First-principles data

La2GeMoO8 (I-4) by PBEsol → lowest Γ-point phonon frequency excluding acoustic modes (imaginary reported as negative) 65.92 cm-1